Within r²SCAN+U, Co(SO4)2 (#1) is found to have a Bader volume averaged over Co sites of 7.7 Å^3, a Bader volume averaged over S sites of 3.5 Å^3 and a Bader volume averaged over O sites of 15.8 Å^3.
V12Rh3Pt (#47) was studied in r2SCAN, where its volume equals 13.4 Å³ per atom.
Within r²SCAN with spin–orbit coupling, Ca3Te2S (#164) is found to have a magnitude of the valence-band spin splitting of 0.00 meV, a valence-band linear Rashba/Dresselhaus spin-splitting coefficient of 0.00 eV Å, a conduction-electron spin splitting of 0.00 meV and a k-linear conduction-band spin-splitting coefficient of 0.00 eV Å.
La2Pa2Se7 (Imm2) was studied in r²SCAN+rVV10, where its volume equals 25.9 Å³ per atom.
Within r2SCAN, Ba2Rh4InSn (#164) is found to have a barium 5d density of states at the Fermi energy per eV per barium atom of 0.11, a rhodium 4d density of states at the Fermi energy per eV per rhodium atom of 0.57, an indium 5s density of states at the Fermi energy per eV per indium atom of 0.044, an indium 5p density of states at the Fermi energy per eV per indium atom of 0.37, a tin 5s density of states at the Fermi energy per eV per tin atom of 0.027 and a tin 5p density of states at the Fermi energy per eV per tin atom of 0.24.
YCu3Te3 (#148) was studied in r2SCAN, where its 15 component of the elastic stiffness tensor in Voigt notation equals -2.8 GPa.
Within r2SCAN, MnFeRh4Ga2 (#123) is found to have a Bader volume averaged over Mn sites of 10.0 Å^3, a Bader volume averaged over Fe sites of 10.0 Å^3, a Bader volume averaged over Rh sites of 16.5 Å^3 and a Bader volume averaged over Ga sites of 11.2 Å^3.
Within r2SCAN, TiMoGa (#139) is found to have an occupation n_4p per Ga atom of 2.5 and a mean energy of the filled gallium 4p states measured from the Fermi level of -2.53 eV.
Ca2Pt3Al (#166) was studied in r2SCAN, where its Pt–Al nearest-neighbor distance equals 2.60 Å and its Ca–Pt nearest-neighbor distance equals 3.01 Å.
Mg3CuGa3 (C2/m) was studied in r2SCAN, where its dip position in the reflection spectrum equals 570 nm and its R_min at the reflectivity dip equals 56 %.
Ba2CaPt (#52) was studied in r2SCAN, where its Ca–Pt nearest-neighbor distance equals 2.87 Å and its Ba–Pt nearest-neighbor distance equals 3.08 Å.
LaRhIrSnP (P4/nmm) was studied in r2SCAN, where its Rh–P nearest-neighbor distance equals 2.29 Å, its Ir–P nearest-neighbor distance equals 2.47 Å, its Rh–Sn nearest-neighbor distance equals 2.79 Å and its La–Rh nearest-neighbor distance equals 3.11 Å.